DFT results

We ran MS-B86bl on a substitutional lead impurity at the germanium site (site 1 of 2) in Ba4Ge2O (P21/m, No. 11) (1 in every 8 substituted) (remark: doubtful: it includes the strain energy of another functional's geometry) and found that its substitutional energy is -0.20 eV. When Au3In2Sb (Cmcm) is calculated with DFT-r2SCAN, the a-axis length is 13.04 Å, the b lattice parameter is 7.476 Å, the lattice constant c is 5.605 Å, the ρ_calc is 11.46 g cm⁻³, the average nearest-neighbor distance is 2.813 Å and the shortest nearest-neighbor distance is 2.802 Å.